SnGe4O9 in C2, neutral Cu interstitial, 28-atom cell
functional: DFT (LDA)
remark: doubtful: the moment doesn't fit the electron count, so bands are partly filled on this k-mesh
total spin magnetic moment of the cell: 0.886 Bohr magnetons
highest spin moment of any atom: 0.158 Bohr magnetons

2H β-gallium monoselenide, iridium-for-gallium substitution, 1 in 16
functional: rVV10
remark: doubtful
total spin magnetic moment of the cell: 0.221 Bohr magnetons
highest spin moment of any atom: 0.121 Bohr magnetons